Calculated properties

Compound  Space group  Case  Functional  Remark  Result
Nb3WVC5  R3m, rhombohedral  -  r²SCAN  -  lattice constant a 3.115 angstrom; cell length c 37.90 angstrom
LiFeAs2O7  C2, monoclinic  Si_As, 1 of 6 replaced  GGA-PBEsol  -  lattice constant a 6.655 angstrom; unit-cell edge length b 8.187 angstrom; cell length c 4.743 angstrom; ⟨dNN⟩ (dopant site, 4-fold coordination) 1.641 angstrom; relative change in mean atomic volume -3.169 %
SrAu2Sn2  P4/nmm, tetragonal  -  r²SCAN  -  lattice constant a 4.691 angstrom; cell length c 11.44 angstrom; D_calc 9.482 g cm⁻³; average distance from each atom to its closest neighbor 2.900 angstrom; shortest interatomic distance 2.679 angstrom
MgSn7O8  I4mm, tetragonal  -  r²SCAN+D3(BJ)  -  lattice constant a 3.811 angstrom; cell length c 37.82 angstrom
RbK2TlCl4  P2/m, monoclinic  -  HSE06  -  lattice constant a 7.904 angstrom; unit-cell edge length b 4.567 angstrom; cell length c 7.935 angstrom
Lu5Ga3O  Fmmm, orthorhombic  -  r²SCAN  -  lattice constant a 10.56 angstrom; unit-cell edge length b 10.56 angstrom; cell length c 13.72 angstrom
211 MAX phase Ti2AlC  -  Ir_Al, 1 of 8 replaced  r²SCAN  -  lattice constant a 3.039 angstrom; cell length c 13.69 angstrom; ⟨dNN⟩ (dopant site, 12-fold coordination) 2.929 angstrom; relative change in mean atomic volume -1.250 %
Cu2SnTe3  Imm2  Hg substituting for Cu, 1 in 10  r²SCAN  -  lattice constant a 4.439 angstrom; unit-cell edge length b 13.06 angstrom; cell length c 6.116 angstrom; ⟨dNN⟩ (dopant site, 4-fold coordination) 2.847 angstrom; relative change in mean atomic volume 2.949 %
Pb3O4  P42/mbc, tetragonal  Bi_Pb (6-fold site), 1 of 12 replaced  r²SCAN  -  lattice constant a 8.936 angstrom; cell length c 6.668 angstrom; ⟨dNN⟩ (dopant site, 6-fold coordination) 2.247 angstrom; relative change in mean atomic volume 1.337 %
Sb2Te3  -  Cl substituting for Te (3-fold site) in a sheet, 1 in 36  r²SCAN  -  lattice constant a 4.314 angstrom; z_max − z_min of the atomic positions 7.368 angstrom; ⟨dNN⟩ (dopant site, 3-fold coordination) 2.983 angstrom; areal strain based on area per atom 0.852 %
NbW3Se7Te  P3m1, trigonal  Bi_W (site 1 of 3), 1 of 9 replaced  r²SCAN+D3(BJ)  -  lattice constant a 3.439 angstrom; cell length c 26.01 angstrom; ⟨dNN⟩ (dopant site, 6-fold coordination) 2.826 angstrom; relative change in mean atomic volume 3.755 %
Cu2ZnSiSe3Te  Cm, monoclinic  Mg_Cu, 1 of 8 replaced  r²SCAN  -  lattice constant a 8.053 angstrom; unit-cell edge length b 8.083 angstrom; cell length c 6.916 angstrom; ⟨dNN⟩ (dopant site, 4-fold coordination) 2.603 angstrom; relative change in mean atomic volume 2.567 %
Gd2Ti2O7  Fd-3m, cubic  Ca_Gd, 1 of 8 replaced  GGA-PBEsol  -  lattice constant a 10.12 angstrom; ⟨dNN⟩ (dopant site, 2-fold coordination) 2.190 angstrom; relative change in mean atomic volume -0.023 %
Hf3VO8  C2/m  P substituting for O (site 3 of 3), 1 in 32  r²SCAN  -  lattice constant a 9.481 angstrom; unit-cell edge length b 6.361 angstrom; cell length c 4.807 angstrom; ⟨dNN⟩ (dopant site, 3-fold coordination) 2.449 angstrom; relative change in mean atomic volume 1.842 %
CaBe2Ge2-type TbIr2Si2  -  -  GGA-PBEsol  -  lattice constant a 4.088 angstrom; cell length c 9.767 angstrom; D_calc 12.20 g cm⁻³; average distance from each atom to its closest neighbor 2.524 angstrom; shortest interatomic distance 2.349 angstrom
Y2Co3AlGe4  P-4m2  In substituting for Al, 1 in 4  r²SCAN  doubtful: the cells may be in different spin or electronic states, so their differences needn't come from the stated change  lattice constant a 4.052 angstrom; cell length c 10.11 angstrom; relative change in mean atomic volume 1.898 %